First-principles data

With PBEsol, we obtain for the band of the O-H stretch of OH bonded to Hf (one mode per cell) at the reacting site after the step Hf-O-H* + ZnEt2 → Hf-O-ZnEt* + C2H6 (earlier: HfCl4 binds at O-H and loses Cl as HCl, then H2O replaces the grafted group's Cl with OH, releasing HCl (three times)) on Q³ α-cristobalite SiO₂(101) surface (4.9 SiOH nm⁻²) (lateral cell size 1.6 nm²) (remark: not checked against measurements; another conformer than in r2SCAN+rVV10; the product may have lower forms; rough, from few k-points) an IR band intensity per simulation cell (sum over both field directions parallel to the surface) of 140 km/mol.